{"compound": "GaIrSc (001)", "space_group": "Pnma", "system": "7.5 Å thin film", "method": "GGA-PBEsol", "electron work function [eV]": 3.56}